Computed values

According to DD-PBE0, interstitial F in amorphous In-Ga-Zn oxide (In:Ga:Zn = 2:1:3) (at a site where it rests at charge -1 as a fluoride ion, with F bonded to Zn at 1.95 Å, Zn at 1.96 Å, In at 2.60 Å, Fermi level at the conduction band minimum, against ½F2) (remark: a learned potential made the glass; not checked against measurements; one site in one model) has a formation energy (charge -1) of -3.24 eV.
According to RPBE//rev-vdW-DF2, Al(acac) adsorbed on Ru(10-15) (acac: acetylacetonate) (remark: the same calculation in rev-vdW-DF2 missed its lab check) has a formation energy (against Al(s), CH4(g), H2O(g) and H2(g)) of 3.22 eV.
According to HSE, self-trapped holes (a peroxide at charge +2) in amorphous InGaZnO4 (on atoms within a few Å of an O site at the top of the valence band, originally bonded to Ga at 1.87 Å, Zn at 1.94 Å, Zn at 2.07 Å, Fermi level at the conduction band minimum, against the perfect film) (remark: a learned potential made the glass; not checked against measurements, and a related check on crystals missed; a single hole may be bound too weakly; one site in one model) has a formation energy (charge +1) of 2.10 eV.
At the r2SCAN+rVV10//rev-vdW-DF2 level, BOC(CH3)(CHC(CH3)(O)) adsorbed on the Rh(211) surface (remark: the same calculation in rev-vdW-DF2 missed its lab check; the slab's lower magnetic state isn't used) shows a formation energy (against BH3(g), H2O(g), CH4(g) and H2(g)) of 1.20 eV.